First-principles data

Compound; Symmetry; Functional; Result
cubic Ni3RhSe4; No. 215; r2SCAN meta-GGA; "free-carrier plasma frequency 2.63 eV; rms Fermi velocity ⟨v_F²⟩^(1/2) 2.66 ×10⁵ m/s; product of resistivity and mean free path 21.4 ×10⁻¹⁶ Ω m²"
Ba6Te3SI2; C2/m; r2SCAN+rVV10; "free-carrier plasma frequency 2.94 eV; rms Fermi velocity ⟨v_F²⟩^(1/2) 6.19 ×10⁵ m/s; product of resistivity and mean free path 36.2 ×10⁻¹⁶ Ω m²; lowest plasma frequency ωp 2.73 eV; largest principal value of ωp 3.06 eV; ρλ along the most favorable axis 33.6 ×10⁻¹⁶ Ω m²"
tetragonal EuRu2As2; No. 139; r2SCAN meta-GGA; "free-carrier plasma frequency 3.39 eV; rms Fermi velocity ⟨v_F²⟩^(1/2) 4.30 ×10⁵ m/s; product of resistivity and mean free path 19.6 ×10⁻¹⁶ Ω m²; lowest plasma frequency ωp 3.06 eV; largest principal value of ωp 3.97 eV; ρλ along the most favorable axis 14.4 ×10⁻¹⁶ Ω m²"
monoclinic Pt5Cu; No. 12; r2SCAN meta-GGA; "free-carrier plasma frequency 6.09 eV; rms Fermi velocity ⟨v_F²⟩^(1/2) 4.32 ×10⁵ m/s; product of resistivity and mean free path 6.73 ×10⁻¹⁶ Ω m²; lowest plasma frequency ωp 4.60 eV; largest principal value of ωp 6.91 eV; ρλ along the most favorable axis 5.19 ×10⁻¹⁶ Ω m²"
orthorhombic PdAu4In2; No. 65; r2SCAN meta-GGA; "free-carrier plasma frequency 5.80 eV; rms Fermi velocity ⟨v_F²⟩^(1/2) 8.32 ×10⁵ m/s; product of resistivity and mean free path 13.1 ×10⁻¹⁶ Ω m²; lowest plasma frequency ωp 5.43 eV; largest principal value of ωp 6.00 eV; ρλ along the most favorable axis 12.5 ×10⁻¹⁶ Ω m²"
CoPd3Ge4; Pm; r2SCAN meta-GGA; "free-carrier plasma frequency 3.30 eV; rms Fermi velocity ⟨v_F²⟩^(1/2) 4.88 ×10⁵ m/s; product of resistivity and mean free path 23.8 ×10⁻¹⁶ Ω m²; lowest plasma frequency ωp 2.53 eV; largest principal value of ωp 3.72 eV; ρλ along the most favorable axis 18.1 ×10⁻¹⁶ Ω m²"
tetragonal ScZr2Zn5; No. 139; r2SCAN meta-GGA; "free-carrier plasma frequency 3.27 eV; rms Fermi velocity ⟨v_F²⟩^(1/2) 3.88 ×10⁵ m/s; product of resistivity and mean free path 19.3 ×10⁻¹⁶ Ω m²; lowest plasma frequency ωp 2.51 eV; largest principal value of ωp 3.60 eV; ρλ along the most favorable axis 16.7 ×10⁻¹⁶ Ω m²"
orthorhombic TiPtCu; No. 63; r2SCAN meta-GGA; "free-carrier plasma frequency 4.01 eV; rms Fermi velocity ⟨v_F²⟩^(1/2) 3.77 ×10⁵ m/s; product of resistivity and mean free path 12.7 ×10⁻¹⁶ Ω m²; lowest plasma frequency ωp 2.47 eV; largest principal value of ωp 5.31 eV; ρλ along the most favorable axis 7.59 ×10⁻¹⁶ Ω m²"
tetragonal SrCoB; No. 129; r2SCAN+rVV10; "free-carrier plasma frequency 1.95 eV; rms Fermi velocity ⟨v_F²⟩^(1/2) 3.74 ×10⁵ m/s; product of resistivity and mean free path 52.6 ×10⁻¹⁶ Ω m²; lowest plasma frequency ωp 1.49 eV; largest principal value of ωp 2.14 eV; ρλ along the most favorable axis 46.0 ×10⁻¹⁶ Ω m²"
hexagonal TmAuIn; No. 189; r2SCAN meta-GGA; "free-carrier plasma frequency 3.56 eV; rms Fermi velocity ⟨v_F²⟩^(1/2) 6.02 ×10⁵ m/s; product of resistivity and mean free path 24.6 ×10⁻¹⁶ Ω m²; lowest plasma frequency ωp 1.83 eV; largest principal value of ωp 5.60 eV; ρλ along the most favorable axis 10.7 ×10⁻¹⁶ Ω m²"
La4CoCu3; Pmm2; r2SCAN meta-GGA; "free-carrier plasma frequency 2.52 eV; rms Fermi velocity ⟨v_F²⟩^(1/2) 2.70 ×10⁵ m/s; product of resistivity and mean free path 23.0 ×10⁻¹⁶ Ω m²; lowest plasma frequency ωp 2.22 eV; largest principal value of ωp 2.74 eV; ρλ along the most favorable axis 19.8 ×10⁻¹⁶ Ω m²"
tetragonal SrNi2Al9; No. 141; r2SCAN meta-GGA; "free-carrier plasma frequency 3.28 eV; rms Fermi velocity ⟨v_F²⟩^(1/2) 4.25 ×10⁵ m/s; product of resistivity and mean free path 21.6 ×10⁻¹⁶ Ω m²; lowest plasma frequency ωp 2.78 eV; largest principal value of ωp 4.10 eV; ρλ along the most favorable axis 15.3 ×10⁻¹⁶ Ω m²"